DFT results

formula  symmetry  system  functional  remark  result  lab value
Sc3In2YN6  Amm2, #38  -  SevenNet-l3i5 (machine-learned potential)  -  volume per atom 12.6 Å^3/atom  -
HfSnO4  Cmmm, #65  -2.25% biaxial strain in the (100) plane  GGA-PBEsol  -  volume per atom 11.9 Å^3/atom  -
ScAl2B6  P6/mmm, #191  -  PET-OMat-S (machine-learned potential)  -  Hill shear modulus 142.0 GPa; Hill Young's modulus EH 346.7 GPa; single-crystal elastic constant C11 566.3 GPa; single-crystal elastic constant C12 110.5 GPa; single-crystal elastic constant C13 34.20 GPa; single-crystal elastic constant C33 411.9 GPa  -
Rb4AuBr3  Cmmm, #65  -  r²SCAN  doubtful  electron effective mass m* 0.85 m_e  -
V5Ru  Cmmm, #65  +1.5% biaxial strain in the (100) plane, other dimensions held  PET-OMAD-S (machine-learned potential)  without LO-TO splitting  maximum zone-center phonon frequency (no LO-TO splitting) 293 1/cm  -
CuBiSe2  R3m  -  PET-OMat-S (machine-learned potential)  -  formation energy per atom -0.21 eV atom⁻¹  CuBiSe2 (phase not stated): formation enthalpy = -105.9 kJ/mol (298 K, EMF)
Cd2Hg2SeTe3  P3m1  -  GGA-PBEsol  -  min. optical phonon freq. at Γ (imag. as negative) 19.92 1/cm  -
InGa2Al3As6  P3m1, #156  +3% biaxial strain in the (0001) plane  GGA-PBEsol  without LO-TO splitting  maximum zone-center phonon frequency (no LO-TO splitting) 361 1/cm  -
Pt2Au3  R-3m, #166  +2% biaxial strain in the (0001) plane  HSE  -  mean density of states in a window of roughly ±0.2 eV centred on EF 0.357 states/eV per atom; average in-plane stress (tensile positive) 5.302 GPa  -
ordered In0.5Ga0.5Sb  I-42d, #122  -  PET-MAD-S 1.6 (machine-learned potential)  -  formation energy per atom -0.23 eV atom⁻¹  -
YRuCu  Imma, #74  +1% biaxial strain in the (001) plane  PET-OMat-S (machine-learned potential)  -  volume per atom 17.3 Å^3/atom  -
ZrSnPtS6  P3m1, #156  -  PET-MAD-S 1.6+D3(BJ) (machine-learned potential)  without LO-TO splitting  maximum zone-center phonon frequency (no LO-TO splitting) 370 1/cm  -
CdZn4S2Te3  R3m, #160  +1.6% biaxial strain in the (10-10) plane  r²SCAN  without LO-TO splitting  maximum zone-center phonon frequency (no LO-TO splitting) 313 1/cm  -
Sc3AlSi2  Immm  -  SevenNet-0 (machine-learned potential)  -  volume per atom 18.9 Å^3/atom  -
LaFeF6  Fm-3m, #225  +1.6% biaxial strain in the (110) plane  PET-OMat-S (machine-learned potential)  without LO-TO splitting  maximum zone-center phonon frequency (no LO-TO splitting) 575 1/cm  -
HfTiAsP  P-6m2, #187  -  GGA-PBEsol  -  incompressibility 143 GPa  -